Within DFT (PBEsol), randomly placed Al atoms on Ni sites in cubic trinickel aluminide in Pm-3m (2.9 per 100 lattice sites, or 4% of the Ni sites, begun with parallel moments) is found to have a d_min(Al–Al) of 2.55 angstrom, a minimum Al–Ni nearest-neighbor distance of 2.36 angstrom and a d_min(Ni–Ni) of 2.42 angstrom.

Within DFT (PBEsol), antisite disorder in cubic PtAl in P213 (long-range order parameter 0.00, where 1 is ordered and 0 random) (remark: the lattice partly rebuilt itself on relaxing; a cell changed shape, which a film might not allow; not fully relaxed) is found to have a d_min(Al–Al) of 2.61 angstrom, a minimum Al–Pt nearest-neighbor distance of 2.34 angstrom and a d_min(Pt–Pt) of 2.61 angstrom.